dissociation of an isolated SnF4(C2H4) molecule into SnF3(C2H4) and F⁻ upon capture of a free electron by CCSD(T)//ωB97X-D3(BJ) (remark: not checked against measurements) -> reaction threshold energy from thermochemistry at 0 K 1.31 eV
uncoated θ-TaN(0001) whose outermost layer is Ta, ordered monolayer of the thiol C12H26S (R-SH → RS* + ½ H2, R = dodecyl), 3.84 molecules per nm², 2 per cell by optB88-vdW on rev-vdW-DF2 geometries (remark: this kind of calculation missed its lab check; such changes were mostly too negative; noisy by about 0.05 eV) -> work function shift ΔΦ on coating -1.87 eV